W3Mo (space group P2/m), neutral W vacancy (site 2 of 2), 32-atom cell
functional: PBEsol
D(E) averaged from about 0.4 eV below to about 0.4 eV above E_F: 0.529 states/eV per atom

SnSi4Ge5 (space group Cm), neutral Sn-on-Si antisite (site 4 of 4), 30-atom cell, from the pure elements
functional: LDA
remark: doubtful: it includes the strain energy of another functional's geometry
ΔE_f: 0.05 eV

Ga3Al2PSb4 (space group Imm2, No. 44), (1 0 0)-oriented surface, 6.4 Å thick
functional: PBEsol
average distance from each atom to its closest neighbor: 2.567 Å
film thickness measured between the outermost atomic centers: 4.892 Å
shortest interatomic distance d_min: 2.352 Å

In3GaP2As2 (space group P3m1), neutral As vacancy (next to 1 Ga and 3 In), 32-atom cell
functional: PBEsol
remark: doubtful
total spin magnetic moment of the cell: 0.332 μB
max. atomic spin moment m_s: 0.035 μB